Calculated properties

compound & symmetry & case & method & remark & result \\
\hline
RhNi₄CuAl₆ & Amm2 & - & DFT (PBEsol) & - & DOS within ~0.4 eV of EF 0.390 states/eV per atom \\
Ti₄Co₇Ge₆ & Im3̄m & neutral hydrogen interstitial, 34-atom supercell & r2SCAN meta-GGA & doubtful: the average over energy may be far from the value at the Fermi level itself, and can even change the other way & DOS within ~0.4 eV of EF 0.775 states/eV per atom \\
Heusler NbRu₂Al & - & palladium-on-aluminum substitution, 1/8 substitution & r2SCAN+rVV10 & - & DOS within ~0.4 eV of EF 0.384 states/eV per atom \\
CoNiMn₂ & P4/mmm & - & AM05 & - & DOS within ~0.4 eV of EF 0.844 states/eV per atom; spin polarization ratio near the Fermi energy 36.17 %; largest atomic spin magnetic moment 3.142 Bohr magnetons \\
ZrTe & P-6m2 & - & DFT-LDA & - & DOS within ~0.4 eV of EF 0.309 states/eV per atom \\
ordered Hf₀.₂₅Zr₀.₇₅ & Pmm2 & neutral carbon interstitial, 32-atom supercell & DFT (PBEsol) & - & DOS within ~0.4 eV of EF 1.010 states/eV per atom \\
LaVO₃ & R3̄c & neutral antisite vanadium on the lanthanum sublattice, 30-atom supercell & DFT (PBEsol) & not the ground state & DOS within ~0.4 eV of EF 0.502 states/eV per atom; spin polarization ratio near the Fermi energy 83.75 %; total spin magnetic moment of the cell 14 Bohr magnetons; largest atomic spin magnetic moment 2.011 Bohr magnetons \\
Y4PSe2S & P2/m & - & rev-vdW-DF2 & - & DOS within ~0.4 eV of EF 0.385 states/eV per atom \\
BaMnP & P4/nmm & selenium-on-phosphorus substitution, 1/8 substitution & DFT-LDA & - & DOS within ~0.4 eV of EF 0.895 states/eV per atom; spin polarization ratio near the Fermi energy -23.30 %; total spin magnetic moment of the cell 10.9 Bohr magnetons; largest atomic spin magnetic moment 1.430 Bohr magnetons \\
kotulskite (PdTe) & - & - & WC & - & DOS within ~0.4 eV of EF 0.503 states/eV per atom \\
Sn₂Si₄C₃Ge₃ & Pm & neutral antisite silicon on the tin sublattice (next to 1 C), 24-atom supercell & r2SCAN+rVV10 & - & DOS within ~0.4 eV of EF 0.203 states/eV per atom \\
Sc₄PdNi₃ & R3̄m & - & optB88-vdW & - & DOS within ~0.4 eV of EF 0.711 states/eV per atom \\
SnSi₅C₂Ge₄ & P1 & neutral vacant germanium site (site 2 of 4), 24-atom supercell & DFT-LDA & - & DOS within ~0.4 eV of EF 0.223 states/eV per atom \\
ZrTiVSe6 & Cm & - & PBEsol+SOC & - & DOS within ~0.4 eV of EF 0.500 states/eV per atom; largest atomic spin magnetic moment 1.113 Bohr magnetons; maximum absolute local orbital moment 0.030 Bohr magnetons \\
SrMg₆Al₂ & P4/mmm & neutral vacant aluminum site, 72-atom supercell & r2SCAN meta-GGA & - & DOS within ~0.4 eV of EF 0.412 states/eV per atom \\
Y₆PdBi₂ & P31m & - & r2SCAN+rVV10+SOC & - & DOS within ~0.4 eV of EF 1.140 states/eV per atom \\